First-principles data

## ordered Sn0.25Ge0.5Si0.25 [No. 8], +3% uniaxial strain along [100], other dimensions held
DFT (PBE) results
energy difference ΔE with respect to the unstrained lattice: 8.198 meV atom⁻¹
axial stress under uniaxial loading (tensile positive): 3.340 GPa

## ordered Mg0.6Zn0.4S [No. 71], -3% uniaxial strain along [010]
DFT (PBE) results
energy difference ΔE with respect to the unstrained lattice: 7.089 meV atom⁻¹
axial stress under uniaxial loading (tensile positive): -4.156 GPa

## MnTe [No. 194], +2.4% biaxial strain in the (0001) plane
SevenNet-0 (machine-learned potential) results
energy difference ΔE with respect to the unstrained lattice: 5.846 meV atom⁻¹
average in-plane stress (tensile positive): 1.649 GPa

## In5P2As3 [Imm2], +1.5% biaxial strain in the (010) plane
GFN1-xTB (tight binding) results
energy difference ΔE with respect to the unstrained lattice: 3.303 meV atom⁻¹
average in-plane stress (tensile positive): 1.307 GPa

## Sc4GaAl3N8 [Pm], -2% uniaxial strain along [100]
PET-OMAD-S (machine-learned potential) results
energy difference ΔE with respect to the unstrained lattice: 5.295 meV atom⁻¹
axial stress under uniaxial loading (tensile positive): -8.614 GPa

## SnTiSr2O6 [No. 225], +1% uniaxial strain along [110]
DFT (PBEsol) results
energy difference ΔE with respect to the unstrained lattice: 0.862 meV atom⁻¹
axial stress under uniaxial loading (tensile positive): 2.427 GPa

## Pb2SnSSe2 [Immm], +1.5% uniaxial strain along [100]
r²SCAN+rVV10 results
energy difference ΔE with respect to the unstrained lattice: 1.168 meV atom⁻¹
axial stress under uniaxial loading (tensile positive): 0.917 GPa

## Cs2TaNbO6 [Pmm2], -3.6% biaxial strain in the (001) plane, other dimensions held
DFT (r2SCAN) results
energy difference ΔE with respect to the unstrained lattice: 41.12 meV atom⁻¹
average in-plane stress (tensile positive): -10.45 GPa